Simulation summary

Formula & Symmetry & Method & Remark & Formation energy [eV/atom] \\
\hline
rhombohedral NaGaIn$_2$Cl$_6$ & R$\bar{3}$, rhombohedral & r2SCAN+SOC & - & -1.3 \\
PtRuCuAl & P42/mmc & r2SCAN & doubtful & -0.5 \\
Ti3Pt2PdCu2Al & Amm2 & SevenNet-l3i5 (machine-learned potential) & - & -0.7 \\
monoclinic CaBi$_2$O$_4$ & C2/m, monoclinic & r2SCAN & - & -1.8 \\